DFT results

TiO2 (titania) [Pnma], under +1.5% shear between [100] and [001] by HSE06 => calculated lowest direct band-gap energy E_dir 4.955 eV [experimental value: unstrained TiO2 (anatase, I41/amd): smallest direct gap = 3.5 eV]
seifertite (silicon dioxide) [Pbcn], at p = 8 GPa by PBE => relative enthalpy ΔH vs. the Pa-3 polymorph -291.9 meV atom⁻¹